Task: estimate the PBEsol result for Sb2O(SO4)2 in P41212.
Answer: weighted surface energy of the Wulff shape 0.25 J/m², Wulff area fraction of the main facet family 58 %, particle flatness (Wulff model) 3.725, elongation of the equilibrium crystal shape 1, ECS sphericity 0.70 and E_form (5 nm NP) -1.356 eV/atom

Q: What does r2SCAN give for Sc3Zr2In3 in P63/mcm?
A: The weighted surface energy of the Wulff shape is 1.33 J/m², the Wulff area fraction of the main facet family is 31 %, the particle flatness (Wulff model) is 1.02, the elongation of the equilibrium crystal shape is 1, the ECS sphericity is 0.97 and the E_form (5 nm NP) is -0.141 eV/atom.

Q: What does r2SCAN+rVV10 give for VCl3·6H2O in R-3c?
A: The weighted surface energy of the Wulff shape is 0.27 J/m², the Wulff area fraction of the main facet family is 58 %, the particle flatness (Wulff model) is 1, the elongation of the equilibrium crystal shape is 1.09, the ECS sphericity is 0.902 and the E_form (5 nm NP) is -1.197 eV/atom.

Task: estimate the r2SCAN result for In2Ga4O9 in C2/m.
Answer: weighted surface energy of the Wulff shape 0.91 J/m², Wulff area fraction of the main facet family 48 %, particle flatness (Wulff model) 2.01, elongation of the equilibrium crystal shape 1.127, ECS sphericity 0.80 and E_form (5 nm NP) -1.901 eV/atom